Computed values

Task: estimate the PBE result for CdHfSi2O7 [C2].
Answer: average nearest-neighbor distance at the 6-coordinate Hf site 2.089 Å

Task: estimate the PBE result for HfTaC2 [P2/m].
Answer: average nearest-neighbor distance at the 6-coordinate Hf site 2.300 Å

Q: What does LDA give for Pb₃HfTi₂O₉ [Cm, #8]?
A: The average nearest-neighbor distance at the 6-coordinate Hf site is 2.061 Å.

Q: What does PBEsol give for CaLa2HfO6 [P21/c]?
A: The average nearest-neighbor distance at the 6-coordinate Hf site is 2.079 Å.

Q: What does PBE+D3(BJ) give for HfPt3SSe7 [Pm]?
A: The average nearest-neighbor distance at the 6-coordinate Hf site is 2.667 Å.

Q: What does r²SCAN+D3(BJ) give for HfSSe [C2/m]?
A: The average nearest-neighbor distance at the 6-coordinate Hf site is 2.604 Å.

Task: estimate the PBE+D3(BJ) result for HfSn₃S₃Se₅ [Pm, #6].
Answer: average nearest-neighbor distance at the 6-coordinate Hf site 2.628 Å

Q: What does PBEsol give for Hf₃SiO₈ [C2/m, #12]?
A: The average nearest-neighbor distance at the 6-coordinate Hf site is 2.082 Å.

Q: What does r2SCAN give for HfTiN2 [P-6m2] (remark: doubtful)?
A: The average nearest-neighbor distance at the 6-coordinate Hf site is 2.221 Å.

Q: What does PBEsol give for Hf₃GeO₈ [C2/m, #12]?
A: The average nearest-neighbor distance at the 6-coordinate Hf site is 2.070 Å.